When As substituting for N in SbN2F5 (Immm) (1 in 8) is calculated with rVV10, the substitution energy is 2.63 eV.

We ran TASK on the NiAs-type MgTe(11-20) surface (P6_3/mmc, no. 194) (8.4-Å-thick slab) and found that its ionization energy is 6.19 eV.

We ran EV93 on Sr2AlBiO6 (I4/m, no. 87) and found that its computed band gap is 1.28 eV.

We ran PET-MAD-S 1.6 (machine-learned potential) on lead substituting for gallium (site 2 of 5) in In3Ga5As7Sb (P1, no. 1) (1 of 10 replaced) and found that its substitution energy is 1.29 eV.

We ran SevenNet-l3i5 (machine-learned potential) on BeZn3SeTe3 (Cm, no. 8) and found that its volume is 26.5 Å³/atom.

We ran DFT-PBEsol on cadmium substituting for gallium in Ca3Cu4Ga4 (I-42m, no. 121) (1 of 12 replaced) and found that its density of states within about 0.4 eV of the Fermi level is 0.468 states/eV per atom.

When Hf3Ta2S3Se7 (P3m1, no. 156) is calculated with r²SCAN+SOC, the density of states within about 0.4 eV of the Fermi level is 0.312 states/eV per atom.

When a neutral aluminum vacancy (site 5 of 6) in GaAl6Sb7 (R3m, no. 160) (calculated in a cell of 42 atoms) is calculated with DFT-PBEsol, the largest spin moment on one atom is 0.120 μB.